Simulation summary

* Ni2Si (Pnma, No. 62), interstitial ruthenium (Ru_i) diffusion, short axis b, intermediate axis a, long axis c: PBEsol on r²SCAN geometries (remark: not checked against measurements) migration barrier Em (∥ [010]) 1.93 eV, highest saddle-point energy along the Ru diffusion path relative to bulk Ru 5.18 eV
* Co (P63/mmc), free-standing 1.19 nm thick (0001) film, 6 atomic layers, with 9.6 O atoms/nm² adsorbed in an ordered layer on the top face: PBEsol vertical distance of oxygen above the slab's uppermost atom 1.05 angstrom, smallest O adatom–Co nearest-neighbour separation 1.80 angstrom